ZrO<sub>2</sub>, 2D slab by PBEsol -> average in-plane Young's modulus of the sheet 157.7 N/m